First-principles data

crystal & symmetry & theory & result \\
\hline
ordered Mg0.2Cd0.8Te & I-4m2 & r²SCAN+rVV10 shifted to the HSE06 gap & calculated energy difference ΔE (absorption onset minus band gap) 0.04 eV; photon energy at which the direct absorption coefficient reaches 10 μm⁻¹ 3.04 eV; 589 nm absorption coefficient due to k-conserving transitions 3.1 per μm; η_max of an ideal 0.5 μm thick solar cell (direct transitions only) 24.2 % \\
TaOCl2 & C2/m & r²SCAN+rVV10 shifted to the HSE06 gap & index of refraction for 589 nm light polarized perpendicular to the bc-plane 2.08; index of refraction along b at a wavelength of 589 nm 2.37; refractive index for 589 nm light polarised parallel to the c-axis 2.65 \\
Mg3Ag5 & Cmmm & DFT (r2SCAN) & stiffness coefficient c11 74.6 GPa; stiffness coefficient c12 81.9 GPa; stiffness coefficient c13 76.6 GPa; stiffness coefficient c22 105 GPa; stiffness coefficient c23 48.4 GPa; stiffness coefficient c33 108 GPa \\
CaPd3Bi3 & C2/m & DFT (r2SCAN) & Vzz at the Ca nucleus 1.67 ×10²¹ V/m²; EFG asymmetry parameter η at the Ca site 0.39; magnitude of the Ca quadrupole coupling constant 1.64 MHz; max. NQR freq. (Ca) 0.347 MHz \\